Calculated properties

According to r²SCAN, rhombohedral Nd-Fe-Al compound Nd2Fe15Al2 [#166] has a nearest-neighbour Fe–Fe distance of 2.47 angstrom, a nearest-neighbour Al–Al distance of 2.59 angstrom and a Nd–Al nearest-neighbor distance of 3.10 angstrom.